Computed values

crystal	space group	case	functional	remark	energy of substitution [eV]
Al6C3N2	R-3m	Ir substituting for Al (next to 1 N), 1 in 24	GGA-PBEsol	doubtful	3.85
trigonal Pt2Sn2HfS10	P3m1	substitutional Ga impurity at the Sn site (Ga_Sn) (site 1 of 2), on 1 of 6 sublattice sites	rVV10	-	0.31
half-Heusler TiPtGe	F-43m	Sc substituting for Pt, 1 in 8	LDA	doubtful: it includes the strain energy of another functional's geometry	5.55
hexagonal Cu2Au3Zr3	P-62m	substitutional Sc impurity at the Zr site (Sc_Zr), on 1 of 9 sublattice sites	HSE06	-	-0.59